[rSCAN] Ti3Si5C8 (P3m1), P substituting for Si (site 1 of 5), 20% P (remark: doubtful): total magnetic moment per cell = 0.214 μ_B, maximum site-projected spin moment = 0.103 μ_B
[GGA-PBEsol] CsAgCdTe2 (I-4m2), Bi substituting for Te, 10% Bi: total magnetic moment per cell = 0.904 μ_B, maximum site-projected spin moment = 0.183 μ_B